crystal, symmetry, system, method, result
cubic Y3Fe4Si4, "I-43m, No. 217", "neutral Y on the Fe site, 33-atom cell", MS-PBEl, density of states N(E) averaged over approximately E_F ± 0.4 eV 0.602 states/eV per atom
tetragonal La5P4S, "I4/mmm, No. 139", -, DFT-PBEsol, computed band gap E_g 0.00 eV
monoclinic InGa2BAs4(010) surface, "Cm, No. 8", 9.8 Å film, mBEEF, E_vac − E_VBM 5.27 eV
orthorhombic GaBN2, "Amm2, No. 38", -, rev-vdW-DF2, largest normal-mode wavenumber at the simulation cell's Brillouin-zone center 1353 cm⁻¹